First-principles data

B₆GaO₁₈ScSr₆ (space group R3̄); r2SCAN; static dielectric constant 10
BaLaCuS3 (space group Pnma); r2SCAN; static dielectric constant 16
Li₄P₂Sr (space group R3̄m); r2SCAN; static dielectric constant 15
Ca₄GeN₄ (space group P1̄); r2SCAN; static dielectric constant 16
CaNi2F6 (space group P-31m); r²SCAN+U and HSE06; static dielectric constant 6
löllingite-type ruthenium diarsenide; r2SCAN; static dielectric constant 32
ordered Ga₁.₅Al₀.₅O₃ (space group R3̄); r2SCAN; static dielectric constant 13
CsF₄V (space group P2/c); r²SCAN+U and HSE06; static dielectric constant 7